[rVV10] ScGeTe3 in P21/m, sheet, 2 layers: cleavage energy Ecl = 0.43 J/m2
[r2SCAN+D3(BJ)] Sn3S4Se2 in R3, sheet, 3 layers: cleavage energy Ecl = 0.31 J/m2